DFT results

Compound & Space group & Theory & Remark & Result \\
\hline
La$_{2}$NiCuCd$_{4}$ & Amm2, no. 38 & DFT-r2SCAN & - & CIE 1976 lightness 83; a* (CIELAB colour) -2; CIELAB b* 4; colour coordinate C* (CIELAB) 5 \\
ordered PtGe$_{0.5}$Si$_{0.5}$ & P2$_{1}$/m, no. 11 & DFT-r2SCAN & - & bare conduction-electron plasma energy E$_{p}$ 4.63 eV; minimum Drude plasma frequency over polarization directions 4.25 eV; lowest plasmon frequency 19.64 eV; opaque-surface solar absorptance α$_{sol}$ 49 %; visible light transmittance of a 10 nm film 26 %; spectral width of the hyperbolic regime 0.00 eV \\
Mn$_{3}$FeAsP$_{3}$ & Pm, no. 6 & DFT-r2SCAN & - & net magnetization 0.0 μB/atom \\
Sc$_{4}$IrAl$_{3}$ & Pmmm, no. 47 & DFT-r2SCAN & metallic, and in good metals electrons carry most of the heat & K/μ 1.90; longitudinal wave speed c$_{L}$ 5.71 km s⁻¹; transverse sound velocity 3.18 km s⁻¹; average sound velocity 3.54 km s⁻¹; characteristic Debye temperature Θ 399 K; amorphous limit of the lattice thermal conductivity 0.96 W/m·K \\